{"compound": "hexagonal GaN", "system": "K incorporated on the Ga sublattice, charge 0, spin 1, about Cs symmetry, nucleus: N with 4 Ga at 1.93 to 1.96 Å, 2.83 Å from the atom with the most spin, mean of 2 alike", "method": "HSE06", "smallest-magnitude principal value of the ¹⁴N hyperfine tensor [MHz]": 1.47, "principal component of A(¹⁴N) with the second-largest magnitude [MHz]": 1.49, "¹⁴N hyperfine A-tensor eigenvalue with the largest absolute value [MHz]": 5.44, "core-polarization contribution to the ¹⁴N isotropic hyperfine coupling constant [MHz]": -1.25}